DFT results

Calculations on Zr₆ScMgSi₈ in C2, no. 5 with WC yield a formation energy of -0.85 eV per atom.
With DFT-PBEsol, we obtain for InAgCs₂ClF₅ in I4mm, no. 107 a formation energy of -2.19 eV per atom.
With DFT-PBE, we obtain for Al₄Ni₃Mn in P4/mmm, no. 123 (remark: doubtful: it includes the strain energy of another functional's geometry) a formation energy of -0.54 eV per atom.
With DFT-PBEsol, we obtain for CaF2-type nickel disilicide a formation energy of -0.45 eV per atom. As measured, NiSi2 (Fm-3m) has a formation enthalpy of -87 kJ/mol.
Calculations on cubic zirconium nitride with PW91 (remark: doubtful: it includes the strain energy of another functional's geometry) yield a formation energy of -2.01 eV per atom. In experiments on it, the formation enthalpy is -1.89 eV/atom (298 K).
With RPBE, we obtain for LuInO3 in R-3 a formation energy of -2.39 eV per atom.
Calculations on Bi₄Sb₄S₆Te₅Se in Pm, no. 6 with r2SCAN+rVV10 (remark: doubtful: it includes the strain energy of another functional's geometry) yield a formation energy of -0.33 eV per atom.
Calculations on an atomically thin sheet of SnHfSe₄ in P2/m, no. 10 (1 ML) with PET-OMAD-S (machine-learned potential) (remark: doubtful: it includes the strain energy of another functional's geometry) yield a formation energy of -0.78 eV per atom.
Calculations on NbPSe in Immm, no. 71 with PET-MAD-S 1.6 (machine-learned potential) yield a formation energy of -0.84 eV per atom.
With DFT-PBE, we obtain for GaScO₃ in C2/m, no. 12 (remark: doubtful: it includes the strain energy of another functional's geometry) a formation energy of -2.70 eV per atom.
With PET-OMat-S (machine-learned potential), we obtain for Ni2GeSi in P21/m a formation energy of -0.38 eV per atom.
With WC, we obtain for Zr₂SrBaO₆ in Pmn2₁, no. 31 (remark: doubtful: it includes the strain energy of another functional's geometry) a formation energy of -3.36 eV per atom.
With DFT-PBEsol, we obtain for AgLiF₄ in P2₁/c, no. 14 a formation energy of -1.69 eV per atom.
With MACE-MPA-0 (machine-learned potential), we obtain for TiSi₂O₆ in C222, no. 21 a formation energy of -3.03 eV per atom.
Calculations on MoWSSe₃ in Cm, no. 8 with MACE-MPA-0 (machine-learned potential) (remark: doubtful: it includes the strain energy of another functional's geometry) yield a formation energy of -0.65 eV per atom.
With DFT-PBEsol, we obtain for an atomically thin sheet of GaAl₂In₃Se₃Te₃ a formation energy of -0.38 eV per atom.